DFT results

| Crystal | Case | Theory | Remark | Result |
|---|---|---|---|---|
| polar o-ZrO2 with 6.25% of the cations replaced by In and 1.56% of the O sites left vacant as compensation | (001) film at 0% biaxial strain, one quasi-random Zr30In2O63 cell, uniform polarization reversal with the polar and spacer layers swapping roles | HSE06 on r2SCAN+rVV10 geometries | not checked against measurements | polarization switching barrier 35.9 meV per formula unit |
| Mg-W co-doped wurtzite AlN with 12.5% Mg and 4.17% W on the cation sites | stress-free, one quasi-random Al40Mg6W2N48 cell, lowest unconstrained path found for polarization reversal in 48 formula units | DFT-r2SCAN | not checked against measurements | polarization switching barrier 70.1 meV per formula unit |
| wurtzite GaN with Mg on 16.7% of the cation sites and Ti on 16.7% of the cation sites | (0001) film at -2% biaxial strain, one quasi-random Ga32Mg8Ti8N48 cell, uniform polarization reversal through the layered hexagonal structure | DFT (LDA) | not checked against measurements | polarization switching barrier 490.5 meV per formula unit; energy difference between the reversed and initial states at fixed dopant positions 0.9 meV per formula unit; ferroelectric polarization Ps along c, half of the total reversal 2P_s 138.6 μC/cm2 |
| wurtzite ZnO with S on 4.17% of the anion sites | stress-free, Zn48O46S2 cell, uniform polarization reversal through the layered hexagonal structure | HSE06 on r2SCAN+rVV10 geometries | not checked against measurements | polarization switching barrier 153.1 meV per formula unit |